Computed values

compound	symmetry	case	functional	remark	result
ordered inverse spinel SnZn<sub>2</sub>O<sub>4</sub>	P4<sub>1</sub>22	Na<sub>Zn</sub> center, Wyckoff 4a site, 6-fold coordinated by O, mean neighbour distance 2.12 Å	DD-RSH-CAM	a further charge may be stable; this method missed its lab check	lowest thermodynamically stable charge state -1 e
ordered Hf<sub>0.5</sub>Zr<sub>0.5</sub>O<sub>2</sub>	Pc	Rh<sub>Hf</sub> center, net spin moment: 1 μB for charge -4, 0 μB for charge -5, metastable defect configuration for charge -4	HISS	it has rearranged away from the named sites; one charge is never the lowest (negative U); the host also self-traps holes; such values missed their lab check	spectral width of the emission at T = 0 K (h⁺ capture, initial q = -5) 0.50 eV
antipolar Hf<sub>0.5</sub>Zr<sub>0.5</sub>O<sub>2</sub>, orthorhombic, SG 61 (Pbca)	-	in-plane lattice fixed to the polar phase's (101) plane at +2% biaxial strain, most stable orientation of this phase, one Hf<sub>16</sub>Zr<sub>16</sub>O<sub>64</sub> special quasirandom structure	r2SCAN+rVV10	-	average volume per cation 34.15 Å3; half the trace of the in-plane stress tensor (tensile positive) 8.5 GPa
wurtzite AlN with O on 6.25% of the anion sites and compensating vacancies on 2.08% of the cation sites	-	(0001) film at +3% biaxial strain, Al47N45O3 cell, uniform polarization reversal through the layered hexagonal structure	r2SCAN+rVV10	-	spontaneous polarization P<sub>s</sub> (half the switched charge along c) 116.6 μC/cm²; average anion displacement relative to the cations 1.057 Å; effective charge of an anion over its travel -2.97 e
a single Ir adatom at an A step (with a square microfacet) of Re(0001)	-	-	PBEsol	the same calculation in r2SCAN+rVV10 missed its lab check on barriers	diffusion barrier for hops on the terrace above the step 0.689 eV; activation energy for adatom hopping along the foot of the step 1.402 eV; E<sub>hop</sub> for descent over the step (from the upper edge) 1.052 eV; Ehrlich–Schwöbel barrier via hopping (saddle-point energy at the step minus that on the terrace) 0.148 eV; activation energy for step descent via the exchange mechanism, starting at the upper edge 0.696 eV; Ehrlich-Schwoebel (ES) barrier, exchange mechanism, as descent saddle minus terrace saddle -0.208 eV
reaction AlH<sub>3</sub>(N(CH<sub>3</sub>)<sub>3</sub>)* → AlH<sub>2</sub>(N(CH<sub>3</sub>)<sub>3</sub>)* + H* on Ru(0001) precovered with 11.8 F per nm²	-	simulation cell of 1.02 nm² in the surface plane	r2SCAN+rVV10//rev-vdW-DF2	the same calculation in rev-vdW-DF2 missed its lab check on clean surfaces' barriers; the saddle has no imaginary mode on a rigid slab; the saddle is mainly another motion than the bond's breaking; the clean surface's value is doubtful	ΔE<sub>TS</sub> relative to the clean surface (gas-phase reference for both) 0.38 eV
hydroxylated α-Al<sub>2</sub>O<sub>3</sub>(1-102) surface with 4.1 terminal and 4.1 bridging OH groups per nm²	-	C atom (bonded to H, N and C; one of 2 alike) of intact adsorbed pyridine, coverage = 0.82/nm2	HSE06 ΔSCF on r2SCAN+rVV10 geometries	-	C 1s binding energy (referenced to the vacuum level of the adsorbate-free surface, calibrated to one measured line) 290.81 eV
ordered Ga<sub>0.25</sub>Al<sub>0.75</sub>P	P-43m	Na<sub>i</sub> center, alloy with an ordered atomic arrangement	HSE06	a lower state may be missing; this method missed its lab check	most positive stable charge state 1 e; lowest thermodynamically stable charge state 0.00 e
β-Si3N4(0001) with 6.0 NH2 and 6.0 NH per nm²	-	band of the Si-N stretch of NH2 bonded to Hf and Si (mixed with the motion of the slab's own bonds; 5 modes per cell) at the reacting site before the step N-HfCl3* + N2H4 → N-HfCl2(NHNH2)* + HCl (earlier: HfCl4 binds at N-H and loses Cl as HCl), 1.5 nm² cell	r2SCAN+rVV10	-	average length of the stretching bonds 1.758 Å; longitudinal Cartesian force constant between the bonded atoms 16.4 eV/Å²; contribution of the assigned motion to the band 53 %
gaseous SBr	-	name: sulfur monobromide	binary-encounter-Bethe (BEB) theory on G0W0 levels//ωB97X-D3(BJ)	not checked against measurements	total electron-impact ionization cross section at 70 eV 8.01 Å²; total electron-impact ionization cross section at 100 eV 7.45 Å²; total electron-impact ionization cross section at 200 eV 5.52 Å²; total electron-impact ionization cross section at 500 eV 3.07 Å²; total electron-impact ionization cross section at 1000 eV 1.82 Å²
amorphous Ga<sub>2</sub>O<sub>3</sub> (a-Ga<sub>2</sub>O<sub>3</sub>)	-	O atom (bonded to 3 Ga; 1.86 Å from the defect) at interstitial H (charge -1; as a hydroxyl; nearest metals Ga at 2.5 Å, Ga at 2.5 Å, Ga at 2.7 Å, Ga at 2.9 Å and Ga at 3.1 Å)	HSE06 on r2SCAN geometries	such values missed their lab check; a learned potential made the glass; metals trap two of the electrons; the sign means little, as η is near 1	NQCC C_Q for ¹⁷O 2.39 MHz
In-Zn-O in the amorphous phase (In:Zn at. ratio 5:1)	-	O atom (bonded to 3 In and 1 Zn at 2.09 to 2.16 Å), defect-free quenched configuration #4	r²SCAN	such values missed their lab check; a learned potential made the glass	NQCC C_Q for ¹⁷O -3.04 MHz; quadrupole asymmetry parameter η 0.64
Ga-Zn-O in the amorphous phase (Ga:Zn at. ratio 1:2)	-	O atom (neighbours Ga at 1.81 Å (which has 4 O), Zn at 1.91 Å (4 O), Zn at 1.93 Å (4 O); 3.76 Å from the defect) at an O vacancy (charge 0; the missing O was bonded to 2 Ga and 1 Zn; nearest metals Ga at 1.6 Å, Ga at 1.6 Å, Zn at 2.9 Å, Zn at 3.4 Å and Zn at 3.4 Å)	r2SCAN with half a core hole	such values missed their lab check; a learned potential made the glass; includes a lasting rearrangement of the glass	E<sub>onset</sub>(with defect) − E<sub>onset</sub>(without defect) for the same atom's O K-edge absorption -0.17 eV; centre-of-gravity shift of the O K-edge absorption spectrum with respect to the same atom in the defect-free cell 0.55 eV
subsurface interstitial N under the ferromagnetic Ni(111) surface	-	most stable subsurface site within 2.15 Å of the surface, 2.1 N per nm²	rev-vdW-DF2	this method missed its lab check on pure metals	ΔE<sub>abs</sub> for NH<sub>3</sub>(g) → N(abs) + 3/2 H<sub>2</sub>(g) (negative if exothermic) 1.12 eV; energy relative to adsorbed N 0.55 eV
monoclinic HfO<sub>2</sub>	P2<sub>1</sub>/c	La<sub>Hf</sub>-C<sub>O</sub> pair, O site type: 3 × Hf at mean 2.08 Å, spin polarization 0 μB at q = +3 and 1 μB at q = +2	DD-r2SCAN	it has rearranged away from the named sites; such values missed their lab check	emission FWHM at 0 K for electron capture in charge state +3 0.55 eV
gas-phase dissociative ionization e⁻ + NbF5(PMe3) → NbF4(PMe3)⁺ + F + 2 e⁻	-	-	r2SCAN-D4//ωB97X-D3(BJ)	not checked against measurements	thermochemical reaction threshold ΔE(0 K) 11.95 eV
zircon-type HfSiO<sub>4</sub>	-	Vac<sub>O</sub>-B<sub>Si</sub> pair, charge +1, atom: B with 3 O at 1.38 to 1.39 Å, part of the defect	PBEsol ΔSCF on r2SCAN geometries	such values missed their lab check, which had only other elements	B 1s core-level shift with respect to B_Si in the -1 charge state 0.53 eV
clean 4H-SiC(11-20) surface	-	Cl atom (in C2H6ClSi; bonded to Si, and to Si of the surface) of reacted SiMe3Cl (split into C2H6ClSi (on C and Si) and CH3 (on Si)), coverage = 0.93/nm2	PBEsol ΔSCF on r2SCAN+rVV10 geometries	not checked against measurements; other products may be lower	Cl 2p3/2 core-electron binding energy (CEBE) shift referenced to Cl attached to Si in an isolated Si(CH3)3Cl molecule 0.47 eV
CH<sub>3</sub>OH on acac-precovered Rh(211) (1.7 acac/nm²)	-	1.78 nm² cell, acac: acetylacetonate	rev-vdW-DF2	-	q<sub>Bader</sub>(ads) 0.07 e; change in work function due to adsorption -0.23 eV; top harmonic vibrational frequency of the adsorbed species 3023 1/cm
short-circuited Al(111)/wurtzite AlN(0001)/Al(111) capacitor	-	8 cation planes thick, fcc Al strained to fit the film, abrupt single-domain model, polarized from bottom to top, with one N vacancy in the outermost layer at the bottom interface, one per 58 Å², neutral cell	r2SCAN+rVV10	not checked against measurements; an electrode reconstructed	defect formation energy of the vacancy (chemical potential from N<sub>2</sub> at 0 K, no correction applied) 4.23 eV; electron donation from the defect to the bottom electrode (BE) atoms by Bader partitioning 0.69; defect-induced Bader electron gain of the top electrode's own atoms 0.00
solid ZrF<sub>4</sub>	C2/c	etch reaction ZrF4(s) + 4 Htfac(g) → Zr(tfac)4(g) + 4 HF(g) (tfac = trifluoroacetylacetonate)	r2SCAN+rVV10	-	total reaction energy per atom removed 2.31 eV
amorphous In-Ga-Zn oxide (In:Ga:Zn = 3:2:1)	-	O atom (bonded to 3 In and 1 Ga; 3.54 Å from the defect) at an O vacancy holding one H (charge +1; as H on metal; the missing O was bonded to 3 In and 1 Ga; nearest metals In at 2.1 Å, In at 2.3 Å, In at 2.3 Å, Ga at 2.4 Å and Ga at 3.7 Å)	r²SCAN	such values missed their lab check; a learned potential made the glass	NQCC C_Q for ¹⁷O 4.71 MHz; quadrupole asymmetry parameter η 0.45
the transition state in the aqueous cleavage of the Ge-H bond of Ge(SiH3)3-H (a cluster model of SiGe) by HF2⁻ with NH4⁺	-	3 further explicit waters, etchant at 1 mol/L, its parts already together, direct path with no adduct; at this point: 2 Ge-F bonds form, Ge-H breaks and H transfer	ωB97M-V/SMD//B3LYP-D4	-	WBI(Ge–H_leaving) 0.31; IAO net charge q(Ge) of the central atom 0.19 e; IAO-derived partial atomic charge on the H being displaced -0.23 e
In-Ga-O in the amorphous phase (In:Ga at. ratio 2:1)	-	O atom (neighbours Ga at 1.84 Å (which has 4 O), In at 2.10 Å (5 O), In at 2.11 Å (5 O)), defect-free quenched configuration #8	HSE06 ΔSCF on r2SCAN geometries	not checked against measurements; a learned potential made the glass	O 1s XPS binding energy shift vs. the mean over O atoms in the defect-free film 0.06 eV
amorphous In<sub>2</sub>O<sub>3</sub> (a-In<sub>2</sub>O<sub>3</sub>)	-	O atom (bonded to 4 In; 3.26 Å from the defect) at an O vacancy (charge +2; the missing O was bonded to 3 In; nearest metals In at 2.1 Å, In at 2.2 Å, In at 2.5 Å, In at 3.4 Å and In at 3.8 Å)	r²SCAN	such values missed their lab check; a learned potential made the glass	NQCC C_Q for ¹⁷O -2.40 MHz; quadrupole asymmetry parameter η 0.33
fragmentation of surface-bound Si<sub>3</sub>H<sub>8</sub> into SiH<sub>3</sub>SiH<sub>2</sub> and SiH<sub>3</sub> adsorbates on Si-terminated TaSi<sub>2</sub>(10-12) after preadsorption of 7.9 × 10¹⁴ Br atoms/cm²	-	simulation cell of 1.53 nm² in the surface plane	optB88-vdW//rev-vdW-DF2	the same calculation in rev-vdW-DF2 missed its lab check on clean surfaces' barriers; the surface itself rearranges; an adsorbed state may be short-lived; the layer has a lower arrangement that the search missed; the layer rearranges into a higher form than its reference, and a lower one may exist; may include a further rebuilding of the surface; only an estimate, as no saddle converged	reverse barrier referenced to the products adsorbed separately 1.19 eV
formation of [Bi(NH<sub>2</sub>OH)<sub>2</sub>(H<sub>2</sub>O)<sub>6</sub>]³⁺ from [Bi(NH<sub>2</sub>OH)(H<sub>2</sub>O)<sub>7</sub>]³⁺ and NH<sub>2</sub>OH in water with loss of H<sub>2</sub>O	-	ligand, in any protonation state: hydroxylamine	ωB97M-V/SMD//B3LYP-D4 with 12 explicit outer waters	this method missed its lab check; the method's mean absolute error on like measurements is 2.5 log units	log10 of the complex formation constant at 25 °C 3.1; standard free energy of reaction (ΔG°_r, 25 °C) -17.8 kJ/mol
non-crystalline SiOₓ of composition x = 1.75 (Si<sub>40</sub>O<sub>70</sub> cell)	-	reaction Si-Si + HBr → Si-Br + H-Si of one molecule with one Si-Si bond, at one 2.37 Å bond picked for a low transition state, with the attacked Si bonded to 3 O and 1 Si, and the leaving Si to 3 O and 1 Si at angles of 107°, 110° and 112° to the bond, before the molecule comes	r2SCAN+rVV10	the glass is a bond-switching model	Bader charge on the attacked Si atom 2.45 e; net Bader charge on the departing Si 2.54 e
reaction Co(Me-amd)2* → Co(CH3NC(CH3)NCH2)(Me-amd)* + H* on Co/Si-terminated CoSi(100) precovered with 6.4 Cl per nm²	-	1.56 nm² cell, Me-amd: N,N'-dimethylacetamidinate	optB88-vdW//rev-vdW-DF2	the same calculation in rev-vdW-DF2 missed its lab check on clean surfaces' barriers; the barrier may be far too high, as the path may not begin at the reactant's lowest pose; the surface itself rearranges; the layer rearranges into a higher form than its reference, and a lower one may exist; the barrier may be too low, as DFT didn't follow the whole path	reaction barrier measured from the adsorbed reactant 0.98 eV; E<sub>TS</sub> relative to the gas-phase reactant -1.91 eV
Zn at the Σ9 (114)[1-10] symmetric tilt grain boundary in fcc Ir	-	substituting for Ir, 0.8 solute atoms per nm²	r²SCAN	a lower structure may exist	nearest-neighbor Zn-Ir distance (shortest) 2.55 Å; Q<sub>Bader</sub> of solute Zn 0.64 e; expansion normal to the boundary relative to the clean boundary -0.01 Å
single vanadium atom on the (100) face of copper	-	-	transition-state theory on PBEsol with r2SCAN+rVV10's prefactor	the same calculation in r2SCAN+rVV10 missed its lab check on barriers	single-path hopping rate in the most favorable direction at 25 °C 3600 s⁻¹; single-path hopping rate in the most favorable direction at 100 °C 230000 s⁻¹; single-path hopping rate in the most favorable direction at 250 °C 2.6e+07 s⁻¹; single-path hopping rate in the most favorable direction at 400 °C 3.5e+08 s⁻¹
B_Si–H complex near the interface of HfO<sub>2</sub>/SiO<sub>2</sub> on Si<sub>0.75</sub>Ge<sub>0.25</sub>(001) strained to Si	-	interface 1 (upper (001) face of Si<sub>0.75</sub>Ge<sub>0.25</sub> under SiO<sub>2</sub>), 7.3 Å into Si<sub>0.75</sub>Ge<sub>0.25</sub>	r²SCAN	one site in one model; not checked against measurements	binding energy with respect to atomic H (positive = exothermic binding), q = -1 → -1 1.07 eV; H binding energy E<sub>b</sub> (free-atom reference, E<sub>F</sub> at the Si<sub>0.75</sub>Ge<sub>0.25</sub> VBM, positive = bound) 1.95 eV; binding energy relative to an isolated H atom with the Fermi level at midgap of Si<sub>0.75</sub>Ge<sub>0.25</sub> (positive = bound) 1.66 eV; binding energy relative to an isolated H atom with the Fermi level at the conduction band minimum of Si<sub>0.75</sub>Ge<sub>0.25</sub> (positive = bound) 1.38 eV